{"compound": "CoPt7", "space_group": "I4/mmm", "method": "DFT-r2SCAN", "density of states within about 0.2 eV of the Fermi level [states/eV per atom]": 1.005, "spin polarisation near the Fermi level [%]": -7.34, "largest spin moment on one atom [μB]": 2.255}
{"compound": "WCoP2", "space_group": "P63/mmc, hexagonal", "method": "DFT (LDA)", "density of states within about 0.2 eV of the Fermi level [states/eV per atom]": 0.461}